First-principles data

ωB97M-V//ωB97X-D3(BJ) run on gas-phase reaction Rh(hfac)(CO)₂ + SiH₂Cl₂ → Rh(SiH₂Cl)(hfac)Cl(CO)₂, hfac: hexafluoroacetylacetonate finished: Eckart tunnelling correction κ for the highest-energy TS at 100 °C = 1, Eckart tunnelling correction κ for the highest-energy TS at 200 °C = 1, Eckart tunnelling correction κ for the highest-energy TS at 300 °C = 1, Eckart tunnelling correction κ for the highest-energy TS at 400 °C = 1
r2SCAN+rVV10//rev-vdW-DF2 run on CH₃CCH₃ adsorbed on θ-CuAl₂(101) (Al/Cu-terminated) (remark: the same calculation in rev-vdW-DF2 missed its lab check) finished: formation energy with CH₄(g) and H₂(g) as reference states = 2.60 eV